Crystal & Case & Functional & Remark & Result \\
\hline
amorphous In-Ga-Zn oxide (In:Ga:Zn = 5:1:3) & O atom (bonded to 2 In and 1 Ga; 2.55 Å from the defect) at an O vacancy (charge +2; the missing O was bonded to 1 In, 1 Ga and 1 Zn; nearest metals Ga at 1.8 Å, Zn at 2.1 Å, In at 2.4 Å, Zn at 3.3 Å and In at 3.4 Å) & LAK on r2SCAN geometries & such values missed their lab check; a learned potential made the glass & nuclear quadrupole coupling constant C_Q of ¹⁷O 5.08 MHz \\
amorphous In-Ga-Zn oxide (In:Ga:Zn = 2:1:3) & O atom (bonded to 3 In and 2 Zn; 2.71 Å from the defect) at an O vacancy (charge 0; the missing O was bonded to 1 In and 3 Zn; nearest metals In at 1.4 Å, Zn at 1.9 Å, Zn at 2.0 Å, Zn at 2.2 Å and Zn at 3.2 Å) & r2SCAN meta-GGA & such values missed their lab check; a learned potential made the glass & nuclear quadrupole coupling constant C_Q of ¹⁷O -2.19 MHz; electric-field-gradient (EFG) asymmetry η 0.10 \\
amorphous Ga-Zn oxide (Ga:Zn = 1:2) & O atom (bonded to 1 Ga and 2 Zn; to 1 Ga and 3 Zn without the defect; 2.80 Å from the defect) at interstitial H (charge +1; as a hydroxyl; nearest metals Zn at 2.4 Å, Zn at 2.5 Å, Ga at 2.6 Å, Zn at 2.7 Å and Ga at 3.4 Å) & LAK on r2SCAN geometries & such values missed their lab check; a learned potential made the glass; includes a lasting rearrangement of the glass & nuclear quadrupole coupling constant C_Q of ¹⁷O -3.34 MHz \\
non-crystalline Ga-Zn oxide of metal composition Ga:Zn = 2:1 & O atom (bonded to 2 Ga and 1 Zn; 2.70 Å from the defect) at an O vacancy with one H 4.1 Å away (charge -1; as H on metal; the missing O was bonded to 2 Ga and 1 Zn; the metals nearest to the vacant site are Zn at 1.3 Å, Ga at 1.4 Å, Ga at 2.5 Å, Ga at 3.3 Å and Ga at 3.7 Å) & HSE06 on r2SCAN geometries & such values missed their lab check; a learned potential made the glass; metals trap two of the electrons; includes a lasting rearrangement of the glass & nuclear quadrupole coupling constant C_Q of ¹⁷O 5.05 MHz \\